DFT results

We ran GGA-PBE on tetragonal BaMg2 [No. 141] and found that its calculated E_gap is 0.0 eV.

When monoclinic BaCl5Tl [No. 15] is calculated with r2SCAN+rVV10, the G-modulus is 6 GPa and the Young's modulus of elasticity is 17 GPa.

We ran r2SCAN+D4 on trigonal ILuMoO7 [No. 143] and found that its heat of formation is -1.9 eV atom⁻¹.

When Cs2CoPd2Se4 [Fmmm] is calculated with r2SCAN+rVV10, the highest magnetic moment on any atom is 1.17 μB, the μ0M is 0.00 T and the ferromagnetic stabilization energy relative to the lowest competing magnetic order is -6 meV per magnetic atom.